First-principles data

r2SCAN meta-GGA run on CoNiSi₄ (Pmmn), (100) surface, slab thickness = 3.8 Å finished: work function = 4.70 eV
PBE+rVV10L run on α-PbO2-type SnO2 (Pbcn), (100) surface, 7.2 Å film finished: electron affinity = 6.76 eV; vs expt.: SnO2 (P42/mnm): electron affinity = 4.9 eV
vdW-DF run on ScAlAs₂ (R3̄m), substitutional Ge on the Al site (Ge(Al)), 1 in every 7 substituted (remark: doubtful: it includes the strain energy of another functional's geometry) finished: substitution energy = 1.08 eV
r2SCAN meta-GGA run on Sn₃Ge₅Si₄ (P3m1), neutral Ge vacancy defect (Vac(Ge)) (site 5 of 5), 36-atom host supercell, chemical potentials taken from the elemental phases finished: formation energy = 1.05 eV
WC run on PtPdSi (I-4m2) finished: density of states within about 0.4 eV of the Fermi level = 0.412 states/eV per atom
DFT-LDA run on TiSSe, sheet finished: work function = 5.65 eV
PET-MAD-S 1.6 (machine-learned potential) run on Na3Au3Sb2 (R-3m) finished: volume = 25.2 Å³ per atom
MACE-MPA-0 (machine-learned potential) run on CdHgZnS₃ (P3m1) finished: volume = 24.5 Å³ per atom
PET-OMat-S (machine-learned potential) run on ZnS (P4₂/mnm), (001) surface, slab thickness = 7.6 Å finished: surface energy = 0.43 J/m²
HSE06@PBE run on AlGa₂PAs₂ (Imm2), (100) surface, slab thickness = 4.0 Å finished: electron affinity = 3.34 eV
GGA-PBEsol run on Ru₃Rh₂Al₅ (C2/m), substitutional Sn on the Al site (Sn(Al)) (next to 4 Rh and 4 Ru), doped with 10% tin finished: lattice constant a = 12.73 Å, lattice constant b = 4.249 Å, lattice constant c = 5.196 Å, mean distance from the doped site to its 8 nearest neighbours = 2.630 Å, change in volume per atom = 2.418 %
r2SCAN meta-GGA run on TaMo (Cmmm), (100) surface, 11.3 Å film finished: work function = 3.83 eV
GGA-PBE run on Hf₃WO₈ (Cmmm), (010) surface, slab thickness = 6.9 Å finished: surface energy = 0.73 J/m²
MACE-MPA-0 (machine-learned potential) run on GaB5Sb6 (Cm) finished: volume = 20.2 Å³ per atom
GGA-PBEsol run on BaSrTi₂O₆ (I4mm) finished: lattice constant a = 5.550 Å, lattice constant c = 7.934 Å
GGA-PBEsol run on zinc blende InBi, (110) surface, slab thickness = 9.5 Å finished: surface energy = 0.32 J/m²
PET-OMAD-S (machine-learned potential) run on Nb₄CN₂ (I4/mmm), (100) surface, slab thickness = 4.4 Å finished: surface energy = 1.71 J/m²
PET-OMat-S (machine-learned potential) run on AgCuAl₃ (P3m1) finished: formation energy = -0.06 eV per atom
DFT-LDA run on AgAl₄ (C2/m), (100) surface, slab thickness = 4.1 Å finished: density of states within about 0.2 eV of the Fermi level = 0.388 states/eV per atom
GGA-PBE run on GeTe (Pnma), (100) surface, 18.0 Å film finished: surface energy = 0.09 J/m²
WC run on Hf₂Au (I4/mmm), (110) surface, slab thickness = 11.3 Å finished: density of states within about 0.2 eV of the Fermi level = 1.100 states/eV per atom
GGA-PBEsol run on GeSi₃C₃Sn (R3m), (112̄0) surface, slab thickness = 5.0 Å finished: work function = 4.58 eV
GGA-PBE run on Pd₂GeSi (Pmn2₁), (100) surface, slab thickness = 5.2 Å finished: work function = 4.53 eV
optB86b-vdW+U run on CdMnTe2 (Cm), neutral Te interstitial, 32-atom cell finished: net spin moment of the cell = 0.002 μB, largest spin moment on one atom = 4.489 μB
GGA-PBEsol run on Zn₃In₂O₆ (R3m) finished: calculated widest gap near the Fermi level = 0.616 eV, calculated gap between filled and empty levels = 0.616 eV; vs expt.: Zn3In2O6 (lamellar, wurtzite-type ZnO slabs interspersed with InO3 lamella, R-3m): band gap = 2.6 eV
r2SCAN meta-GGA run on In₃AlP₄ (Amm2) finished: formation energy = -0.45 eV per atom
HSE06@PBE run on Cd₇ZnSe₈ (P3m1) finished: calculated widest gap near the Fermi level = 1.460 eV, calculated gap between filled and empty levels = 1.460 eV
LAK run on NbSnS₄ (P3̄m1) finished: density of states within about 0.4 eV of the Fermi level = 0.305 states/eV per atom
RPBE run on In₂AlAs₂Sb (Imm2), (100) surface, slab thickness = 8.7 Å finished: ionization energy = 4.78 eV
HSE06@PBE run on HfO₂ (P4₂/nmc), (100) surface, slab thickness = 12.4 Å finished: calculated band gap = 5.22 eV; vs expt.: bulk HfO2 (monoclinic, P21/c): band gap = 5.8 eV
SevenNet-l3i5 (machine-learned potential) run on LiCl (Immm), neutral interstitial Cl (Clᵢ), 32-atom supercell at +1.6% equibiaxial strain parallel to (110), Cl-rich growth conditions finished: formation energy = 2.36 eV
DFT-LDA run on Mo₃VS₈ (Imm2) (remark: doubtful) finished: density of states within about 0.4 eV of the Fermi level = 0.242 states/eV per atom